First-principles data

K$_{2}$SnCl$_{4}$I$_{2}$ (I4/mmm) by MACE-MPA-0 (machine-learned potential) (remark: without LO-TO splitting) → highest zone-center phonon frequency 273 cm-1
Zn$_{6}$SnS$_{3}$Se$_{4}$ (Cm) by DFT-PBEsol (remark: doubtful) → mean electron effective mass 1.06 m_e
Cd2HgZnS4 (Cm) by MACE-MPA-0 (machine-learned potential) → formation energy -0.55 eV/atom
Zr$_{3}$PbC (Cmcm), -0.8% biaxial strain parallel to (010) by DFT-PBEsol → theoretical band gap 0.00 eV